Computed values

Formula & Case & Theory & Remark & Result \\
\hline
Se-substituted InN (P63mc, N-site dopant fraction 6.25%, dopant concentration 2.0×10²¹ cm⁻³) & neutral dopants in a periodic supercell, undoped r2SCAN lattice parameters, without SOC & LAK on r2SCAN geometries & the same calculation in HSE06 missed its lab check & optical effective mass along the c axis (undoped host, rigid bands, same electron concentration) 0.532 m₀; Drude effective mass transverse to the c axis of the dopant-free host with the same number of electrons in rigid bands 0.569 m₀ \\
cadmium-doped InAlP2 (P-4m2) containing 3.4×10²⁰ cm⁻³ of substitutional Cd_Al (3.12% of that sublattice) & chemically ordered alloy, periodic neutral impurities, r2SCAN lattice of the undoped host, spin-orbit coupling neglected & r2SCAN & the same calculation in HSE06 missed its lab check & c-axis optical mass m*_opt (undoped host, rigid bands, same hole concentration) 0.715 m₀; optical effective mass perpendicular to the c axis of the undoped host in the rigid-band approximation at the same hole concentration 0.541 m₀ \\